First-principles data

Crystal & Case & Functional & Remark & k_ion (Maxwellian electrons, k_BT = 2 eV) [m³/s] & k_ion (Maxwellian electrons, k_BT = 3 eV) [m³/s] & k_ion (Maxwellian electrons, k_BT = 5 eV) [m³/s] & k_ion (Maxwellian electrons, k_BT = 10 eV) [m³/s] \\
\hline
gaseous Ga(CH2SiMe3)Cl2 & name: dichloro(trimethylsilylmethyl)gallium & binary-encounter-Bethe (BEB) theory on Hartree-Fock orbitals with an ωB97M-V threshold & not checked against measurements & 3.3e-16 & 3.4e-15 & 2.6e-14 & 1.5e-13 \\
gaseous NbMe2 & name: dimethylniobium & binary-encounter-Bethe (BEB) theory on Hartree-Fock orbitals with an ωB97M-V threshold & not checked against measurements; Hartree-Fock's electronic state may differ from DFT's & 1e-15 & 5.4e-15 & 2.6e-14 & 1.1e-13 \\
gaseous BMeEt & name: ethyl(methyl)boron & binary-encounter-Bethe (BEB) theory on Hartree-Fock orbitals with an ωB97M-V threshold & not checked against measurements & 5.8e-16 & 3.1e-15 & 1.6e-14 & 7.7e-14 \\
gaseous W(PF3)2 & name: bis(trifluorophosphine)tungsten & binary-encounter-Bethe (BEB) theory on Hartree-Fock orbitals with an ωB97M-V threshold & not checked against measurements; Hartree-Fock's electronic state may differ from DFT's & 7.7e-16 & 4.4e-15 & 2.2e-14 & 1e-13 \\
gaseous PdCp(NH2) & name: amido(cyclopentadienyl)palladium & binary-encounter-Bethe (BEB) theory on Hartree-Fock orbitals with an ωB97M-V threshold & not checked against measurements; Hartree-Fock's electronic state may differ from DFT's & 9.2e-16 & 5.4e-15 & 2.9e-14 & 1.3e-13 \\
gaseous TiFCl3 & name: trichlorofluorotitanium & binary-encounter-Bethe (BEB) theory on Hartree-Fock orbitals with an ωB97M-V threshold & not checked against measurements; Hartree-Fock's electronic state may differ from DFT's & 1.1e-16 & 1.3e-15 & 1.2e-14 & 7.3e-14 \\
gaseous MoO(NH2)2 & name: diamidooxomolybdenum & binary-encounter-Bethe (BEB) theory on Hartree-Fock orbitals with an ωB97M-V threshold & not checked against measurements; Hartree-Fock's electronic state may differ from DFT's; a ground state's spin is unsure & 7.4e-16 & 3.9e-15 & 1.9e-14 & 8.3e-14 \\
gaseous GeCl2(OEt) & name: dichloro(ethoxo)germanium & binary-encounter-Bethe (BEB) theory on Hartree-Fock orbitals with an ωB97M-V threshold & not checked against measurements & 2.5e-16 & 2.3e-15 & 1.7e-14 & 9.7e-14 \\